According to r²SCAN, hexagonal AlNiPdTi (space group #187) has an energy of formation of -0.62 eV per atom. According to r²SCAN, rhombohedral ReAg3Sc3Se8 (space group #166) has an energy of formation of -1.00 eV per atom.